| Compound | Symmetry | Method | Width of hyperbolic range [eV] | Mean interband ε2 from 800 to 2500 nm |
|---|---|---|---|---|
| CaIrSb2 (calcium iridium antimonide) | P4/nmm, No. 129 | DFT-r2SCAN | 0.07 | 32 |
| intermetallic SrMg3Al2 | C2/m, No. 12 | DFT-r2SCAN | 0.00 | 37 |
| intermetallic Y3ZnIn2 | P4/mmm, No. 123 | DFT-r2SCAN | 0.00 | 26 |
| intermetallic SrCu2GaAl | P4/nmm, No. 129 | DFT-r2SCAN | 0.00 | 37 |
| intermetallic LaRhCuAl2 | P4/nmm, No. 129 | DFT-r2SCAN | 0.00 | 39 |
| La4GeBiTe2 | P2/m | r²SCAN+rVV10 | 0.00 | 3.2 |
| Pd3Se (palladium selenide) | Cmcm, No. 63 | DFT-r2SCAN | 0.00 | 39 |
| ScHfB4 | P6/mmm | DFT-r2SCAN | 0.00 | 9.1 |
| Y4SnGeN2 | P-6m2 | DFT-r2SCAN | 0.00 | 26 |
| Sc2Rh5AuB2 (scandium rhodium gold boride) | P4/mbm, No. 127 | DFT-r2SCAN | 0.00 | 24 |
| Ba2Ag3GaAl4 | P-4m2 | DFT-r2SCAN | 0.00 | 34 |
| intermetallic Ca2Cu7Al12 | P-3, No. 147 | DFT-r2SCAN | 0.00 | 56 |
| intermetallic La3IrIn | Cmmm, No. 65 | DFT-r2SCAN | 0.00 | 38 |
| intermetallic Ta4W3Al | Pmmm, No. 47 | DFT-r2SCAN | 0.00 | 38 |
| intermetallic SrAu3Sn | I4mm, No. 107 | DFT-r2SCAN | 0.00 | 35 |
| intermetallic YSc5Ir6 | Cmmm, No. 65 | DFT-r2SCAN | 0.00 | 56 |
| intermetallic HfTi2Sn | P4/mmm, No. 123 | DFT-r2SCAN | 0.00 | 33 |
| intermetallic In7Sn2Bi3 | P2/m, No. 10 | r²SCAN+rVV10 | 0.00 | 93 |
| YInGa2 | P4/mmm | DFT-r2SCAN | 0.00 | 34 |
| intermetallic CaPtGa3 | I4mm, No. 107 | DFT-r2SCAN | 0.00 | 31 |
| intermetallic NiPtBi | P-3m1, No. 164 | r²SCAN+rVV10 | 0.00 | 51 |
| intermetallic La2YAu2 | P4/mbm, No. 127 | DFT-r2SCAN | 0.00 | 47 |
| Mg5PtIn | P4/mmm | DFT-r2SCAN | 0.00 | 36 |
| intermetallic LaNi2Au3 | Imm2, No. 44 | DFT-r2SCAN | 0.00 | 47 |